First-principles data

| crystal | symmetry | method | maximum on-site magnetic moment [μ_B] | saturation magnetic polarisation J_s [T] | min(E_non-FM) − E_FM [meV per magnetic atom] |
|---|---|---|---|---|---|
| monoclinic strontium iron tantalum oxide (Sr2FeTaO6) | P21/c, no. 14 | r2SCAN meta-GGA | 3.94 | 0.00 | -31 |